{"formula": "monoclinic MgSiSe₃", "sg": "P2₁/c", "xc": "r²SCAN+rVV10", "elastic stiffness C11 [GPa]": 51.0, "elastic stiffness C12 [GPa]": 22.0, "elastic stiffness C13 [GPa]": 14.2, "elastic stiffness C22 [GPa]": 61.2, "elastic stiffness C23 [GPa]": 11.6, "elastic stiffness C33 [GPa]": 39.4}
{"formula": "triclinic C₁₈H₁₂Lu₂O₁₄", "sg": "P1̄", "xc": "r²SCAN+rVV10", "elastic stiffness C44 [GPa]": 10.9, "elastic stiffness C55 [GPa]": 15.5, "elastic stiffness C66 [GPa]": 23.2, "elastic stiffness C14 [GPa]": 6.3, "elastic stiffness C15 [GPa]": -6.6, "elastic stiffness C16 [GPa]": -14.3}
{"formula": "tetragonal AuZn₄", "sg": "I4/m", "xc": "r²SCAN", "elastic stiffness C16 [GPa]": 11.2}
{"formula": "hexagonal Y₃Pd₂AgIn₃", "sg": "P6̄2m", "xc": "r²SCAN", "elastic stiffness C11 [GPa]": 144, "elastic stiffness C12 [GPa]": 56.1, "elastic stiffness C13 [GPa]": 75.4, "elastic stiffness C33 [GPa]": 101, "elastic stiffness C44 [GPa]": 50.8}
{"formula": "tetragonal LuCu₂Si₂", "sg": "I4/mmm", "xc": "r²SCAN", "elastic stiffness C11 [GPa]": 221, "elastic stiffness C12 [GPa]": 63.6, "elastic stiffness C13 [GPa]": 89.9, "elastic stiffness C33 [GPa]": 237, "elastic stiffness C44 [GPa]": 95.4, "elastic stiffness C66 [GPa]": 65.9}
{"formula": "Bi4V2O11", "sg": "P1", "xc": "r²SCAN+rVV10", "elastic stiffness C11 [GPa]": 65.5, "elastic stiffness C12 [GPa]": 15.7, "elastic stiffness C13 [GPa]": 24.3, "elastic stiffness C22 [GPa]": 67.9, "elastic stiffness C23 [GPa]": 18.0, "elastic stiffness C33 [GPa]": 48.5}
{"formula": "monoclinic Sr₂ZnMoO₆", "sg": "P2₁/c", "xc": "r²SCAN", "elastic stiffness C46 [GPa]": -1.4}
{"formula": "rhombohedral ZnIn₂SnO₆", "sg": "R3", "xc": "r²SCAN", "elastic stiffness C15 [GPa]": -6.9}